Within r2SCAN+rVV10, P42/mnm IrO2(101) on I-4 InPS4(100) (remark: this method failed a lab check: work of separation) is found to have a work of separation (WoS) of 1.22 J/m².

Within r2SCAN+rVV10, Fddd TiSi2(111) on Pm-3m PbTiO3(100) (remark: this method failed a lab check: work of separation) is found to have a work of separation (WoS) of 1.12 J/m².

Within r2SCAN+rVV10, F-43m GaAs(110) on Fm-3m CaF2(110) is found to have a work of separation (WoS) of 0.63 J/m², a shortest film–substrate distance of 2.05 Å and an interface dipole potential of 2.66 eV.

rhombohedral Ga7Te10(01-12) with a tetragonal ZrH2(101) overlayer was studied in r2SCAN+rVV10 (remark: this method failed a lab check: work of separation), where its work of separation (WoS) equals 1.19 J/m².

monoclinic Ba3P14(010) with an orthorhombic Ni3B(001) overlayer was studied in r2SCAN+rVV10 (remark: this method failed a lab check: work of separation), where its work of separation (WoS) equals 2.80 J/m².

cubic LaZn(111) with an orthorhombic CaAg(010) overlayer was studied in r2SCAN+rVV10, where its work of separation (WoS) equals 1.52 J/m², its shortest film–substrate distance equals 2.63 Å and its work function difference (CaAg minus LaZn) equals -0.36 eV.

Pm-3n Nb3Au(110) on Ima2 Ca2Ga2O5(010) was studied in r2SCAN+rVV10 (remark: this method failed a lab check: work of separation), where its work of separation (WoS) equals 3.18 J/m².

Within r2SCAN+rVV10, I4/mmm Pa(110) on R-3c Zr3O(0001) is found to have a work of separation (WoS) of 3.75 J/m², a shortest film–substrate distance of 3.16 Å and a work function difference (Pa minus Zr3O) of -0.80 eV.